Relaxed structures from a DFT study of gaseous Ti(CF3)4; name: tetrakis(trifluoromethyl)titanium

They can include metastable forms and fragments. An ion may have rearranged or come apart. Learned potentials proposed many of the starting structures.

The neutral form of Ti(CF3)4 (4 C, 12 F and 1 Ti atoms, singlet), relaxed in ωB97X-D3(BJ):
17
pbc="F F F"
Ti 0.005 -0.017 0.001
F 2.846 -0.413 0.203
C 1.811 -1.045 -0.395
F 2.067 -1.102 -1.721
F 1.766 -2.312 0.077
F -1.167 2.406 -0.983
C -0.279 1.497 -1.449
F -0.761 0.999 -2.608
F 0.877 2.143 -1.718
F -1.449 -2.302 -1.021
C -1.634 -1.352 -0.078
F -1.801 -1.972 1.113
F -2.777 -0.691 -0.368
F -1.127 1.052 2.446
C 0.102 0.883 1.913
F 0.69 2.098 1.823
F 0.829 0.127 2.766

The cation of Ti(CF3)4 (4 C, 12 F and 1 Ti atoms, charge +1, doublet), relaxed in ωB97X-D3(BJ):
17
pbc="F F F"
Ti -0.114 -1.224 -0.666
F 2.472 0.225 -1.587
C 1.204 0.331 -1.512
F 0.824 1.439 -2.012
F 0.857 -2.574 -0.12
F -0.677 2.88 2.414
C -0.173 1.935 1.649
F -0.81 1.907 0.467
F 1.124 2.161 1.419
F 0.297 -3.082 -3.151
C -0.437 -2.169 -2.655
F -1.795 -0.744 -0.536
F -1.404 -1.907 -3.439
F -1.596 0.221 2.498
C -0.334 0.542 2.329
F 0.34 0.461 3.449
F 0.223 -0.403 1.453

The anion of Ti(CF3)4 (4 C, 12 F and 1 Ti atoms, charge -1, doublet), relaxed in ωB97X-D3(BJ):
17
pbc="F F F"
Ti 0.006 -0.002 0.005
F 3.045 -0.13 -0.404
C 1.944 -0.948 -0.377
F 1.874 -1.492 -1.647
F 2.301 -1.994 0.435
F -1.674 2.184 -1.33
C -0.479 1.529 -1.482
F -0.446 1.154 -2.801
F 0.484 2.515 -1.369
F -1.771 -2.109 -1.341
C -1.656 -1.418 -0.162
F -1.455 -2.39 0.801
F -2.913 -0.929 0.087
F -0.999 1.462 2.315
C 0.196 0.833 2.02
F 1.156 1.795 2.205
F 0.387 -0.059 3.045
